Calculated properties

Q: What does r2SCAN give for LaPdPtIn (space group P-3m1)?
A: The mean Bader charge (La) is 1.59 e, the mean Bader charge (Pd) is -0.80 e, the mean Bader charge (Pt) is -1.21 e and the mean Bader charge (In) is 0.43 e.